Formula, Space group, Method, Result
CsRb(IO3)2, Pm, r²SCAN, nearest neighbours (I–O) 1.81 Å; nearest neighbours (Rb–O) 3.11 Å; nearest neighbours (Cs–O) 3.21 Å
V5Ru6Sb, "C2/m, No. 12", r²SCAN, nearest neighbours (V–V) 2.54 Å; nearest neighbours (V–Ru) 2.57 Å; nearest neighbours (Ru–Sb) 2.60 Å
TaPtSe5, "Cmcm, No. 63", r2SCAN+rVV10, nearest neighbours (Pt–Se) 2.49 Å; nearest neighbours (Ta–Se) 2.62 Å
YScOSe2, P4/nmm, r²SCAN, nearest neighbours (Y–O) 2.23 Å; nearest neighbours (Sc–Se) 2.46 Å
K3YAc2Te6, "C2/m, No. 12", r2SCAN+rVV10, nearest neighbours (Y–Te) 3.14 Å; nearest neighbours (Ac–Te) 3.32 Å; nearest neighbours (K–Te) 3.48 Å
YRhAs, "P-62m, No. 189", r²SCAN, nearest neighbours (Rh–As) 2.62 Å; nearest neighbours (Y–As) 2.85 Å
Sr8Pd3Pt2, "Cmmm, No. 65", r²SCAN, nearest neighbours (Sr–Pt) 3.17 Å; nearest neighbours (Sr–Pd) 3.19 Å
Ba2NpNbO6, "C2/m, No. 12", r2SCAN+U, nearest neighbours (Nb–O) 2.01 Å; nearest neighbours (Np–O) 2.33 Å; nearest neighbours (Ba–O) 2.74 Å
Ca3Ir2Ga3, Pnma, r²SCAN, nearest neighbours (Ir–Ga) 2.47 Å; nearest neighbours (Ca–Ga) 2.92 Å; nearest neighbours (Ca–Ir) 3.06 Å
LaCePr2N4, "P2/m, No. 10", r²SCAN, nearest neighbours (Ce–N) 2.52 Å; nearest neighbours (Pr–N) 2.59 Å; nearest neighbours (La–N) 2.60 Å
Ni2IrZn8, "C2/m, No. 12", r²SCAN, nearest neighbours (Ni–Zn) 2.48 Å; nearest neighbours (Zn–Zn) 2.56 Å; nearest neighbours (Ir–Zn) 2.64 Å
LaNb6Sn6, "Immm, No. 71", r²SCAN, nearest neighbours (Nb–Sn) 2.90 Å; nearest neighbours (Nb–Nb) 2.91 Å; nearest neighbours (La–Sn) 3.23 Å
Ti5Ga2Sb, "I4/mcm, No. 140", r²SCAN, nearest neighbours (Ga–Ga) 2.64 Å; nearest neighbours (Ti–Ga) 2.65 Å; nearest neighbours (Ti–Sb) 2.82 Å
PdPt2Zn, Cmmm, r²SCAN, nearest neighbours (Pd–Pt) 2.72 Å; nearest neighbours (Pt–Zn) 2.72 Å
C19H14O2, "P-1, No. 2", r2SCAN+rVV10, nearest neighbours (H–O) 0.97 Å; nearest neighbours (C–H) 1.08 Å; nearest neighbours (C–O) 1.37 Å; nearest neighbours (C–C) 1.38 Å
Li2AuPS4, "I-4, No. 82", r²SCAN, nearest neighbours (P–S) 2.06 Å; nearest neighbours (Li–S) 2.41 Å; nearest neighbours (Au–S) 2.49 Å